We ran DFT-r2SCAN on Al2Pt2Ca (No. 139) and found that its density of states at the Fermi level with spin-orbit coupling is 0.39 per eV per atom and its cohesive energy including spin-orbit coupling is 5.00 eV/atom.
We ran DFT-r2SCAN on SnAlMo3Nb3 (No. 146) and found that its density of states at the Fermi level with spin-orbit coupling is 0.48 per eV per atom.
When SnAl2AgBa (No. 107) is calculated with DFT-r2SCAN, the density of states at the Fermi level with spin-orbit coupling is 0.29 per eV per atom.
When AgCuHf (No. 129) is calculated with DFT-r2SCAN, the density of states at the Fermi level with spin-orbit coupling is 0.34 per eV per atom.
When Au7Sr3Ge4 (No. 44) is calculated with DFT-r2SCAN, the density of states at the Fermi level with spin-orbit coupling is 0.30 per eV per atom.
We ran DFT-r2SCAN on SnAgBa2 (No. 225) and found that its density of states at the Fermi level with spin-orbit coupling is 0.91 per eV per atom.
We ran DFT-r2SCAN on Sn2Ga2La5 (No. 64) and found that its density of states at the Fermi level with spin-orbit coupling is 0.64 per eV per atom.
When MgPt4CuAl2 (R-3m) is calculated with DFT-r2SCAN, the density of states at the Fermi level with spin-orbit coupling is 0.43 per eV per atom and the cohesive energy including spin-orbit coupling is 4.97 eV/atom.